Calculated properties

Compound & Space group & Functional & Result \\
\hline
Mg$_9$FeO$_{10}$(OH)$_2$ & P3m1, no. 156 & r2SCAN+rVV10 & E(trial's own order) − E(lowest order found, collinear or not) 6.6 meV per magnetic atom; energy gain of noncollinear order at fixed geometry 10.2 meV per magnetic atom; ∠(S$_i$, S$_j$) for the closest spins that are neither parallel nor antiparallel 120 °; energy gain of noncollinear order over the lowest collinear state 6.3 meV per magnetic atom; noncoplanar stabilization energy relative to the most stable coplanar or collinear spin configuration 0.0 meV per magnetic atom; stabilization energy of the lowest collinear or noncollinear state relative to the ferromagnet 208 meV per magnetic atom \\
pyrochroite manganous hydroxide & P-3m1, no. 164 & r2SCAN+U & E(trial's own order) − E(lowest order found, collinear or not) 0.0 meV per magnetic atom; energy gain of noncollinear order at fixed geometry 0.0 meV per magnetic atom; energy gain of noncollinear order over the lowest collinear state 0.0 meV per magnetic atom; noncoplanar stabilization energy relative to the most stable coplanar or collinear spin configuration 0.0 meV per magnetic atom; stabilization energy of the lowest collinear or noncollinear state relative to the ferromagnet 2 meV per magnetic atom; magnetization allowing for noncollinear spins 0.00 T \\
MnTcO3 & R-3 & r2SCAN+U & E(trial's own order) − E(lowest order found, collinear or not) 0.0 meV per magnetic atom; energy gain of noncollinear order at fixed geometry 0.0 meV per magnetic atom; energy gain of noncollinear order over the lowest collinear state 0.0 meV per magnetic atom; noncoplanar stabilization energy relative to the most stable coplanar or collinear spin configuration 0.0 meV per magnetic atom; stabilization energy of the lowest collinear or noncollinear state relative to the ferromagnet 174 meV per magnetic atom; magnetization allowing for noncollinear spins 0.41 T \\
NaLi$_2$MnAl$_3$O$_7$ & R3m, no. 160 & r2SCAN+U & E(trial's own order) − E(lowest order found, collinear or not) 38.3 meV per magnetic atom; energy gain of noncollinear order at fixed geometry 59.1 meV per magnetic atom; ∠(S$_i$, S$_j$) for the closest spins that are neither parallel nor antiparallel 120 °; energy gain of noncollinear order over the lowest collinear state 38.3 meV per magnetic atom; noncoplanar stabilization energy relative to the most stable coplanar or collinear spin configuration 0.0 meV per magnetic atom; stabilization energy of the lowest collinear or noncollinear state relative to the ferromagnet 450 meV per magnetic atom \\
MgNiFeRuO$_6$ & R3, no. 146 & DFT (r2SCAN) & E(trial's own order) − E(lowest order found, collinear or not) 0.0 meV per magnetic atom; energy gain of noncollinear order at fixed geometry 0.0 meV per magnetic atom; energy gain of noncollinear order over the lowest collinear state 0.0 meV per magnetic atom; noncoplanar stabilization energy relative to the most stable coplanar or collinear spin configuration 0.0 meV per magnetic atom; stabilization energy of the lowest collinear or noncollinear state relative to the ferromagnet 171 meV per magnetic atom; magnetization allowing for noncollinear spins 0.69 T \\
Fe$_2$Ti$_2$O$_7$ & Cm, no. 8 & r2SCAN+U & E(trial's own order) − E(lowest order found, collinear or not) 17.6 meV per magnetic atom; energy gain of noncollinear order at fixed geometry 15.1 meV per magnetic atom; ∠(S$_i$, S$_j$) for the closest spins that are neither parallel nor antiparallel 90 °; energy gain of noncollinear order over the lowest collinear state 17.6 meV per magnetic atom; noncoplanar stabilization energy relative to the most stable coplanar or collinear spin configuration 0.0 meV per magnetic atom; stabilization energy of the lowest collinear or noncollinear state relative to the ferromagnet 240 meV per magnetic atom \\
ZnWO$_3$ & Fddd, no. 70 & r2SCAN+U & E(trial's own order) − E(lowest order found, collinear or not) 0.0 meV per magnetic atom; energy gain of noncollinear order at fixed geometry 0.0 meV per magnetic atom; energy gain of noncollinear order over the lowest collinear state 0.0 meV per magnetic atom; noncoplanar stabilization energy relative to the most stable coplanar or collinear spin configuration 0.0 meV per magnetic atom; magnetization allowing for noncollinear spins 0.00 T; net moment per magnetic atom from an unconstrained noncollinear calculation 0.00 μB \\
Sr$_8$Ti$_5$Re$_3$O$_{24}$ & P-1, no. 2 & r2SCAN+U & E(trial's own order) − E(lowest order found, collinear or not) 16.0 meV per magnetic atom; energy gain of noncollinear order at fixed geometry 15.0 meV per magnetic atom; ∠(S$_i$, S$_j$) for the closest spins that are neither parallel nor antiparallel 131 °; energy gain of noncollinear order over the lowest collinear state 16.0 meV per magnetic atom; noncoplanar stabilization energy relative to the most stable coplanar or collinear spin configuration 0.0 meV per magnetic atom; stabilization energy of the lowest collinear or noncollinear state relative to the ferromagnet 154 meV per magnetic atom \\